When the Mo/Si-terminated tetragonal MoSi2(110) surface with an adsorbed CH3O layer (surface cell area 1.25 nm²) is calculated with RPBE//rev-vdW-DF2 (remark: not checked against measurements; the surface itself rearranges; at best metastable in rev-vdW-DF2; may be far too high, as forms that rebuild the surface were set aside), the ΔEf per adsorbate at θ = 11.2 nm⁻² (ref. CH4(g), H2O(g), H2(g)) is 1.85 eV and the ΔEf per adsorbate at θ = 12.8 nm⁻² (ref. CH4(g), H2O(g), H2(g)) is 2.54 eV.
We ran ωB97M-V/SMD//B3LYP-D4 on the second intermediate in the aqueous cleavage of the Si-N bond of Si(NH2)2F-NHSiH3 (a cluster model of silicon nitride) by acid hydrolysis with H3O⁺ (6 further explicit waters, etchant at 1 mol/L, associative path; at this point: adduct) and found that its WBI(Si–N_leaving) is 0.78, its IAO partial charge of the central Si is 1.81 e, its IAO charge on the leaving N is -1.18 e and its Wiberg bond index (WBI) for the new Si-O bond is 0.66.
When acetic acid adsorbed on hydroxylated bixbyite Y2O3(111), with 3.1 bridging OH per nm² (coverage 0.52 per nm², reacted: split into C2H3O2 (on Y) and H (on O), 1 O-H bond opened) is calculated with HSE06-D3//r²SCAN+rVV10 (remark: not checked against measurements; other products may be lower), the reactive adsorption energy from the gas (negative if exothermic) is -2.77 eV.
When interstitial Ta in monoclinic HfO2 in P21/c (net spin 0 μB at charge +1 and 1 μB at charge 0) is calculated with HISS (remark: a lower electronic state was found; such values missed their lab check), the vertical photoionization energy for electron emission from charge state 0 is 2.15 eV.
We ran r²SCAN-D4/SMD//B3LYP-D4 on H3PO4-promoted Si–N hydrolysis of the silicon nitride model cluster Si(NH2)F2-NH2 in water (explicit solvation by 3 further H2O, 1 mol dm⁻³ etchant, by an associative mechanism) (remark: this method missed its lab check) and found that its Gibbs free energy of the reactant complex relative to the separated reactants at 25 °C is 13.7 kJ mol⁻¹, its Gibbs free energy of the first transition state (Si-O bond formation and H transfer) relative to the separated reactants at 25 °C is 16.9 kJ mol⁻¹, its relative free energy ΔG of the adduct IM1 at 25 °C (separated reactants taken as zero) is -26.0 kJ mol⁻¹, its ΔG of TS2 vs. separated reactants (H transfer, 25 °C) is -25.2 kJ mol⁻¹, its Gibbs free energy of the second intermediate (adduct) relative to the separated reactants at 25 °C is -61.8 kJ mol⁻¹ and its Gibbs free energy of TS3 (Si-O bond formation) relative to the separated reactants at 25 °C is -40.6 kJ mol⁻¹.
We ran r²SCAN+rVV10 on bis(ethylcyclopentadienyl)ruthenium adsorbed on a full inhibitor layer of butanal (bound by butanal → C4H7O* + ½ H2; 5.6 per nm²), less one molecule per cell, on bare TiN(100) (1.78 nm² cell) and found that its shortest H···H distance between the molecule and an inhibitor is 2.23 Å, its precursor Ru height relative to the top of the undisturbed layer (highest heavy atom) is 1.6 Å and its net QTAIM (Bader) charge of the adsorbed species is 0.01 e.
When H at an interstitial site in β-silicon nitride (defect charge -1, concentration 1e20 cm⁻³, carrier-phonon scattering not included) is calculated with HSE06 (partly with r²SCAN force constants) + T-matrix and Boltzmann transport (remark: the same calculation in r2SCAN missed its lab check on dopants that give free carriers; the defect's scattering is probably a little low; this method makes the pure crystal's conductivity far too high), the κL (⊥ c, 300 K) is 105 W/mK and the lattice contribution to the thermal conductivity in the c direction at room temperature is 211 W/mK.
We ran HSE06 on Ir on Al's site in wurtzite AlN in P63mc (in its lowest form at each charge) (remark: not checked against measurements) and found that its lowest eigenvalue of the elastic dipole tensor in charge state +2, with the Fermi level at the VBM (positive for lattice expansion) is 1.5 eV, its intermediate principal component of the defect elastic dipole in charge state +2, Fermi energy at the valence-band maximum, positive for a defect that expands the host is 1.5 eV and its highest principal component of the elastic dipole tensor, P_max (charge state +2, Fermi level at the valence band maximum, positive for expansion of the host) is 12.7 eV.
When the reaction H2O* + I* → HI* + OH* on the Ni/Si-terminated NiSi(111) surface is calculated with RPBE//rev-vdW-DF2, the activation barrier with respect to the separately adsorbed reactants is 0.67 eV.
When polar Pca2₁ HfO2 containing Sc on 6.25% of cation sites together with compensating O-site vacancies on 1.56% of O sites ((001) film, biaxial strain ε = 0%, one quasi-random cation arrangement in a Hf30Sc2O63 cell) is calculated with r²SCAN+rVV10 (remark: not checked against measurements), the a lattice parameter is 5.224 Å, the b-axis lattice constant is 5.019 Å and the c is 5.055 Å.
When an isolated neutral P–Xe atom pair (pair potential normalized to the Coulomb repulsion of the bare nuclei, lowest electronic state obtained) is calculated with scalar-relativistic r²SCAN (remark: not checked against measurements), the interatomic screening function at 2 Å separation is 0.000671, the interatomic screening function at 2.2 Å separation is 0.000414, the interatomic screening function at 2.4 Å separation is 0.000322, the interatomic screening function at 2.6 Å separation is 0.000262, the interatomic screening function at 2.8 Å separation is 0.000157 and the interatomic screening function at 3 Å separation is 9.14e-05.
We ran HSE06 on r²SCAN geometries on an O atom (bonded to 2 In, 1 Ga and 1 Zn; 2.91 Å from the defect) at interstitial H (charge -1; as H on metal; nearest metals In at 1.8 Å, Zn at 2.0 Å, In at 2.8 Å, In at 2.9 Å and Ga at 2.9 Å) in amorphous phase of In-Ga-Zn-O with 2:1:1 cation stoichiometry (remark: such values missed their lab check; a learned potential made the glass; usually not the lowest form at this charge) and found that its nuclear quadrupole coupling constant C_Q of ¹⁷O is 2.80 MHz.
We ran rev-vdW-DF2 on Hf_Nb in NbSi2(10-12) (Si-terminated, site depth 1.2 Å) and found that its z(Hf) − z(top atoms of clean surface) is -1.01 Å, its Hf displacement from the ideal lattice site is 0.17 Å, its distance from the hafnium atom to its nearest silicon neighbor is 2.67 Å, its distance from the hafnium atom to its nearest niobium neighbor is 3.22 Å, its net Bader charge of Hf is 1.25 e and its max. host atom displacement is 0.17 Å.
When a Zn atom (bonded to 4 O; 2.47 Å from the defect) at interstitial H (charge +1; as a hydroxyl; nearest metals Ga at 2.4 Å, Zn at 2.5 Å, Zn at 2.6 Å, In at 2.9 Å and Zn at 2.9 Å) in amorphous InGaZnO4 (cooled at 270 K/ps) is calculated with LAK on r²SCAN geometries (remark: such values missed their lab check; a learned potential made the glass; includes a lasting rearrangement of the glass), the ⁶⁷Zn NQCC (C_Q) is -17.2 MHz.
When an Al substitutional on Ta in B-tantala in C2/c is calculated with HSE06 (remark: a further charge may be stable), the maximum stable charge state, q_max is 0.00 e and the lowest stable charge state is -2 e.
When an O atom (bonded to 1 In and 2 Ga; 2.69 Å from the defect) at interstitial H (charge -1; as a hydroxyl; nearest metals Ga at 2.5 Å, In at 2.5 Å, Ga at 2.6 Å, Ga at 3.0 Å and Ga at 3.0 Å) in amorphous phase of In-Ga-Zn-O with 2:3:1 cation stoichiometry is calculated with HSE06 on r²SCAN geometries (remark: such values missed their lab check; a learned potential made the glass; it may ionize in a larger cell; metals trap two of the electrons, and in HSE06 such forms are almost never as stable as charge +1), the nuclear quadrupole coupling constant C_Q of ¹⁷O is 5.62 MHz.
When a C atom (bonded to H and 2 C; one of 4 alike) of intact adsorbed benzotriazole on dried amorphous SiO2 surface with strained, exposed Si and a free OH density of 1.4 nm⁻² (adsorbed at an areal density of 0.69/nm²) is calculated with r²SCAN+rVV10 (remark: one small patch, and a learned potential made the glass; the surface is metastable, as it has a lower form), the C–H bond length is 1.08 Å, the shortest C–C bond length is 1.38 Å, the longest C-C bond distance is 1.40 Å and the z − z(top heavy atom of the adsorbate-free surface) is 0.6 Å.
When the etch step NF3(g) → F (on 3 Pd) + NF2 (on 1 Pd) (NF3 breaking its N-F bond) on clean Pd(111) (1.05 nm² surface cell) is calculated with rev-vdW-DF2//r²SCAN+rVV10 (remark: not checked against measurements; its electronic state is in doubt), the initial-state adsorption energy E_ads (negative values indicate binding) is -0.23 eV and the reaction energy from the separated reactants to the product is -1.47 eV.
We ran rev-vdW-DF2 on the band of the Si-H stretch of SiH2 bonded to C and Si (2 modes per cell) at the reacting site after the step SiH3CH3(g) → SiH2CH3* + H* (at two bonded surface atoms (bare Si and bare Si)) on Si(110) surface with all other sites capped by H (cell area 1.3 nm²) (remark: the product may have lower forms) and found that its average bond length for the stretching mode is 1.497 Å.
When hexagonal YCuAl in P-62m (relaxed using the r2SCAN functional) is calculated with LAK, the areal ballistic conductance for transport normal to the (0001) plane is 0.528 ×10¹⁵ S/m², the areal ballistic conductance for transport normal to the (10-10) plane is 0.443 ×10¹⁵ S/m², the areal ballistic conductance for transport normal to the (11-20) plane is 0.445 ×10¹⁵ S/m² and the areal ballistic conductance for transport normal to the (10-11) plane is 0.560 ×10¹⁵ S/m².
When the reaction hexyne → C6H9* + H* (by C-H scission; hexyne = 3-hexyne) on clean TiSi2(001) with the C54 structure (1.57 nm² supercell) is calculated with r²SCAN+rVV10 (remark: the slab has a lower form), the partial charge of the reacting Ti atom at the transition state from Bader analysis is 1.37 e, the partial charge of the reacting C atom at the transition state from Bader analysis is -0.10 e and the partial charge of the reacting H atom at the transition state from Bader analysis is -0.30 e.
When the etch step *NbO + *F → NbOF(g) (the Nb is an adatom, and takes F from the terrace) on Nb(110) with 7.3×10¹⁴ cm⁻² F adsorbed on the terrace (1.23 nm² surface cell) is calculated with rev-vdW-DF2//r²SCAN+rVV10 (remark: not checked against measurements; its electronic state is in doubt; the open-shell product is less sure), the reaction energy to the separated products is 4.61 eV.
When the gas-phase reaction Sr(triaz)2 → Sr(triaz) + triaz (triaz: 1,3-diisopropyltriazenido) is calculated with ωB97M(2)//PBE0-D3(BJ) (remark: not checked against measurements), the enthalpy of bond dissociation at 298 K is 397.4 kJ mol⁻¹.
When an O atom (bonded to 2 In and 1 Ga; 3.50 Å from the defect) at interstitial H (charge +1; as a hydroxyl; nearest metals Zn at 2.3 Å, Ga at 2.4 Å, Ga at 2.7 Å, Zn at 2.9 Å and Zn at 3.1 Å) in amorphous In-Ga-Zn oxide (In:Ga:Zn = 1:1:2) is calculated with LAK on r²SCAN geometries (remark: such values missed their lab check; a learned potential made the glass; includes a lasting rearrangement of the glass), the nuclear quadrupole coupling constant C_Q of ¹⁷O is 5.65 MHz.
When the reaction MoCl5 → MoCl4* + Cl* at a full inhibitor layer of 1,3-diisopropylimidazol-2-ylidene (bound by IiPr → C9H15N2* + ½ H2; 1.3 per nm²), less one molecule per cell, on bare W(110) (1.48 nm² cell) is calculated with r²SCAN+rVV10 (remark: not checked against measurements; from a constrained structure, not a true saddle), the transition-state energy relative to the separated reactants is -6.86 eV and the increase in TS energy caused by the inhibitor, relative to the uninhibited surface, each at its best site is -0.10 eV.
When gaseous TiCl3(NEtMe) (name: trichloro(ethylmethylamido)titanium) is calculated with binary-encounter-Bethe (BEB) theory on Hartree-Fock orbitals with an ωB97M-V threshold (remark: not checked against measurements; Hartree-Fock's electronic state may differ from DFT's), the maximum total electron-impact ionization cross section is 21.5 Å² and the position of the maximum in the electron ionisation cross-section is 76 eV.
When a C substitutional on Al next to a F substitutional on O in alpha-aluminum oxide in R-3c (charge +2, atom: F with 3 Al at 1.85 to 2.13 Å, part of the defect) is calculated with HSE06 ΔSCF on r²SCAN geometries (remark: such values missed their lab check, which had only other elements), the F 1s core-level shift with respect to F_O in the +1 charge state is -0.08 eV.
We ran r²SCAN+rVV10//rev-vdW-DF2 on the reaction NH3* + I* → NH2* + HI* on the Al/Co-terminated CoAl(110) surface (remark: not checked against measurements; the slab's lower magnetic state isn't used) and found that its energy change of the surface reaction, each species adsorbed on its own is 2.02 eV.
We ran LDA on m-phase Hf0.5Zr0.5O2 (P21/c) with a cerium content of 12.5% of all cations (unstressed, disorder represented by a single Hf14Zr14Ce4O64 quasirandom cell) and found that its shortest lattice parameter of the pseudocubic cell is 5.132 Å, its intermediate pseudocubic lattice constant is 5.196 Å and its length of the longest pseudocubic cell edge is 5.279 Å.
When a vacant Ga site in hexagonal gallium(III) nitride (lowest-energy structure taken separately for each charge) is calculated with DD-r²SCAN (remark: not checked against measurements), the lowest eigenvalue of the elastic dipole tensor in charge state -1, with the Fermi level at the VBM (positive for lattice expansion) is 2.5 eV, the intermediate principal component of the defect elastic dipole in charge state -1, Fermi energy at the valence-band maximum, positive for a defect that expands the host is 2.6 eV and the highest principal component of the elastic dipole tensor, P_max (charge state -1, Fermi level at the valence band maximum, positive for expansion of the host) is 7.2 eV.
When hexanethiol adsorbed on bare Mo(110) (1.12 nm² cell, gas at 10 Pa) is calculated with transition-state theory on optB88-vdW//r²SCAN+rVV10 (remark: not checked against measurements), the base-10 logarithm of the equilibrium fractional coverage of the intact adsorbate at 250 °C, without reactions is 0.0.
We ran r²SCAN with HSE06 band edges on a Pd substitutional on Si in zinc-blende GeSi (remark: a further charge may be stable) and found that its maximum stable charge state, q_max is 0.00 e and its lowest stable charge state is -1 e.